DFT results

Ti3B2 (titanium boride) (P4/mbm) was studied in PET-OMat-S (machine-learned potential), where its E_f equals -0.6 eV atom⁻¹.
Ge4AsP3Se4 (P1) was studied in rVV10, where its E_f equals -0.1 eV atom⁻¹.
Within PBEsol, RhPtAl2 intermetallic (Cmmm) is found to have an E_f of -1.0 eV atom⁻¹.
Within HSE06, Cs2Na2HgAs2 (cesium sodium mercury arsenide) (R-3m) is found to have an E_f of -0.4 eV atom⁻¹.